DFT results

CoAuTe2 (R-3m) by r2SCAN meta-GGA → magnetisation 0.006 T, spin polarisation at Fermi level 36 %
TaOBr2Cl (C2/m, no. 12) by r²SCAN+rVV10 → hole mass (along b) 0.91 m_e, hole mass (at 9° from a) 11 m_e, hole mass (at 9° from the normal to the ab plane) 46 m_e
AuNi4Ho (F-43m, no. 216) by r2SCAN meta-GGA (remark: 4f levels left out) → calculated band gap 0.0 eV
C2H6ClCuSe (P2_1/c, no. 14) by r²SCAN+rVV10 → electrons per atom (filled shells, Cu 3d) 9.8, band centre from the valence band top (filled shells, Cu 3d) -1.25 eV, electrons per atom (filled shells, C 2p) 3.4, electrons per atom (filled shells, H 1s) 0.6, band centre from the valence band top (filled shells, H 1s) -6.35 eV, electrons per atom (filled shells, Se 4p) 4.0
Li2NbP2O8 (Pnnm, no. 58) by HSE06 hybrid DFT → sizes of the largest moments within atomic spheres (Nb) 0.49 μB
Pt3RhMo (Cm, no. 8) by r2SCAN meta-GGA → states at Fermi level with spin-orbit coupling 0.76 per eV per atom
Bi2InLa (P4/mmm, no. 123) by r²SCAN+rVV10 → electrons per atom (filled shells, Bi 6s) 1.7, band centre from the Fermi level (filled shells, Bi 6s) -11.00 eV, electrons per atom (filled shells, Bi 6p) 3.2, band centre from the Fermi level (filled shells, Bi 6p) -2.72 eV
cesium heptafluoroxenate (P2_13, no. 198) by r2SCAN meta-GGA → shear modulus 7.1 GPa, Young's modulus 18.5 GPa, Poisson ratio 0.31, density 4.26 g/cm³, hydrostatic bulk modulus 16.1 GPa, universal anisotropy index 0.00
Np3KCs2S8 (R3m, no. 160) by r²SCAN+rVV10 shifted to the HSE06 gap → refractive index at 589 nm (across c) 2.24, refractive index at 589 nm (along c) 2.22
TiCrAgSe4 (Ima2, no. 46) by r2SCAN meta-GGA → volume 22 Å³/atom
InCuZr (P6_3mc, no. 186) by r2SCAN meta-GGA → bulk modulus 108 GPa
CuSc3 (Cmcm, no. 63) by r2SCAN meta-GGA → volume 21 Å³/atom
GaNi2Ca2 (C2/c, no. 15) by r2SCAN meta-GGA → permittivity at 633 nm (ε1) -6.2, permittivity at 633 nm (ε2) 17
TaAm3O7 (Cmcm, no. 63) by r2SCAN meta-GGA → mean Bader charge (Am) 2.08 e, mean Bader charge (Ta) 3.02 e, mean Bader charge (O) -1.32 e
PuCsH2Cl8 (P-1, no. 2) by r²SCAN+rVV10 → field gradient Vzz (Cs) -2.02 ×10²¹ V/m², field gradient's asymmetry (Cs) 0.49, quadrupole coupling size (Cs) 0.168 MHz, highest NQR line (Cs) 0.035 MHz, field gradient Vzz (H) 2.32 ×10²¹ V/m², field gradient's asymmetry (H) 0.01
Sr6Cr2RuO12 (P-1) by r2SCAN meta-GGA → Curie Weiss temperature -388 K